ZrHfO<sub>4</sub> [Pc, #7], substitutional tantalum impurity at the hafnium site complexed with a substitutional nitrogen impurity at the oxygen site, ferroelectric orthorhombic phase with alternating (001) planes of Hf and Zr, q = -2, at the O site neighboring 2 Hf at 2.13–2.25 Å and 2 Zr at 2.13–2.26 Å by DFT (r2SCAN) (remark: such values missed their lab check, which had only other elements) => initial-state Zr 3d core-level binding energy shift relative to the pristine crystal for an atom 4.2 Å from the defect center -0.46 eV